Simulation summary

compound & symmetry & system & theory & remark & result \\
\hline
Se & P3121 & +1.5% biaxial strain in the (0001) plane & PBE+D3(BJ) & - & E_strain 0.843 meV per atom; mean in-plane normal stress in the tension-positive convention 0.415 GPa \\
In3Ga3WO12 & R3 & -2% biaxial strain in the (0001) plane & r²SCAN+rVV10 & - & E_strain 6.529 meV per atom; mean in-plane normal stress in the tension-positive convention -4.162 GPa \\
GaAl6Sb7 & I-4m2 & +0.5% biaxial strain in the (001) plane & PET-OMat-S (machine-learned potential) & - & E_strain 0.359 meV per atom; mean in-plane normal stress in the tension-positive convention 0.379 GPa \\
InGaSeTe & Ima2 & ε_biax = -3.6% in the (001) plane & PET-OMat-S (machine-learned potential) & - & E_strain 11.84 meV per atom; mean in-plane normal stress in the tension-positive convention -1.778 GPa \\
B3 AlAs & - & under uniaxial strain of +4.5% in the [001] direction & r2SCAN & - & E_strain 12.25 meV per atom; longitudinal stress in uniaxial tension (+) or compression (−) 3.997 GPa \\
ZnPbO2 & P4mm & under uniaxial strain of -1% in the [100] direction & rev-vdW-DF2 & - & E_strain 0.018 meV per atom; longitudinal stress in uniaxial tension (+) or compression (−) -0.051 GPa \\
ZnSnO3 & C2/m & +3.6% uniaxial strain along [010] & PBEsol & - & E_strain 10.34 meV per atom; longitudinal stress in uniaxial tension (+) or compression (−) 7.468 GPa \\
Ge3Si & R-3m & ε_biax = +3% in the (0001) plane & PBEsol & - & E_strain 20.01 meV per atom; mean in-plane normal stress in the tension-positive convention 4.670 GPa \\
Cu2Mn2AsSb & P2_1/m & -4.5% axial strain along [100] at fixed cross-section & SevenNet-0 (machine-learned potential) & - & E_strain 14.12 meV per atom; longitudinal stress in uniaxial tension (+) or compression (−) -7.154 GPa \\
wurtzite InSb & P6_3mc & ε_biax = +1% in the (11-20) plane & PBE+D3(BJ) & - & E_strain 1.525 meV per atom; mean in-plane normal stress in the tension-positive convention 0.750 GPa \\
Co7Ge2Si2 & P3m1 & ε_biax = +2% in the (10-10) plane, all other strains zero & LDA & doubtful & E_strain 12.86 meV per atom \\
Co4GeSi3 & R3 & -2% biaxial strain in the (10-10) plane & PBEsol & - & E_strain 11.95 meV per atom; mean in-plane normal stress in the tension-positive convention -8.999 GPa \\
ZnZrI6 & R3 & +1.5% shear strain between [11-20] and [1-100] & PET-OMat-S+D3(BJ) (machine-learned potential) & - & E_strain 0.159 meV per atom; tangential stress 0.110 GPa \\
3R-MoSe2 & R3m & ε_biax = +2% in the (0001) plane & PBE+D3(BJ) & - & E_strain 10.02 meV per atom; mean in-plane normal stress in the tension-positive convention 4.077 GPa \\
Sc3AlN4 & Cmmm & ε_biax = -0.8% in the (001) plane & RPBE & - & E_strain 1.863 meV per atom; mean in-plane normal stress in the tension-positive convention -3.530 GPa \\
Ga2AlP3 & I-4m2 & under uniaxial strain of +1% in the [100] direction & MACE-MPA-0 (machine-learned potential) & - & E_strain 0.732 meV per atom; longitudinal stress in uniaxial tension (+) or compression (−) 1.124 GPa \\